Calculated properties

formula & case & functional & remark & isotropic component of the boron-11 hyperfine interaction [MHz] & ¹¹B anisotropic hyperfine constant b (A∥ = a + 2b) [MHz] & ¹¹B nuclear quadrupole coupling eQV_zz/h [MHz] & Voronoi atomic spin population ρ [electrons] \\
\hline
h-boron nitride & pair made of a C substitutional on N and a B monovacancy, at the measured lattice, charge -1, spin 1/2, about C1 symmetry, nucleus: B with 3 N at 1.42 to 1.47 Å, 2.4 Å from the atom with the most spin & DD-PBE0 on HSE06 geometries & a lower, rearranged state exists & 0.53 & 1.67 & 3.71 & 0.029 \\